Calculated properties

- RbTe<sub>4</sub> [P2<sub>1</sub>/c]: r2SCAN+rVV10 energy of formation -0.43 eV/atom